Calculated properties

When Al₄TeSeS₂ [P3m1] (uniaxial [1-100] strain of +1.5%) is calculated with PBE+D3(BJ), the a is 3.763 Å, the c-axis lattice parameter is 16.09 Å, the crystal density is 3.216 g cm⁻³, the average distance from each atom to its closest neighbor is 2.442 Å, the shortest S–neighbor distance in the first coordination shell is 2.367 Å and the first-shell S bond distance (max.) is 2.382 Å.
When LiAlCo4Se8 [F-43m] is calculated with PBEsol, the a is 10.06 Å, the crystal density is 5.882 g cm⁻³ and the average distance from each atom to its closest neighbor is 2.365 Å.